Ti2VC in P63/mmc was studied in r²SCAN, where its formation energy per atom equals -0.40 eV atom⁻¹.
Within HISS, the (1 0 0) surface of monoclinic Pt₂Pd₂Ni₅ in C2/m (10.4 Å film) is found to have a total magnetic moment per atom of 0.67 μB/atom.
Within HSE03, the (0 0 1) surface of monoclinic Ta₁₀W in C2/m (6.2 Å film) is found to have a near-Fermi-level density of states (DOS, window half-width ≈ 0.2 eV) of 0.942 states/eV per atom.
tetragonal iron distannide in I4/mcm was studied in PBEsol+DMFT (remark: not the ground state), where its largest lasting magnetic moment of any d shell in the paramagnetic regime equals 1.465 μB, its largest instantaneous d-electron local moment equals 2.158 μB and its mass enhancement m*/m equals 3.986.
Within PBEsol, trigonal Fe₂Co₅Ni₃ in P3m1 is found to have a lattice parameter a of 2.452 Å and a c of 20.10 Å.
A neutral Al vacancy (site 1 of 6) in trigonal Ir₃RhAl₆ in P3m1 (30-atom cell) was studied in r²SCAN, where its near-Fermi-level density of states (DOS, window half-width ≈ 0.4 eV) equals 0.419 states/eV per atom.
The (1 0 0) surface of tetragonal Pt₈Ge in I4/mmm (8.3 Å film) was studied in MACE-MPA-0 (machine-learned potential), where its E_surf equals 1.56 J m-2.
Na incorporated on the Rb sublattice (site 1 of 3) in monoclinic Rb₃KAu₂Sb₂ in Pm (1 in 12) was studied in HSE06, where its calculated largest Eg near the Fermi energy equals 1.487 eV and its calculated HOMO-LUMO gap equals 1.487 eV.
Neutral interstitial Ag in tetragonal Ca₂Ag₃AlSn₄ in P-4m2 (30-atom cell, from the pure elements) was studied in r2SCAN+rVV10, where its formation energy E_f equals 1.44 eV.
Within HSE06, a film, in (0001) orientation, of RuIr₂Co₂ (about 10 Å thick (on the ordered crystal's own axes), with Rh for the outermost Ir) is found to have a total magnetic moment per atom of 1.36 μB/atom.
The (1 1 0) surface of orthorhombic CsUAgSe₃ in Cmcm (8.1 Å film) was studied in PBEsol, where its total magnetic moment per atom equals 0.33 μB/atom.
Within r²SCAN, F incorporated on the O sublattice in infinite-layer CaCuO₂ (1 in 16) is found to have an energy of substitution of -1.37 eV.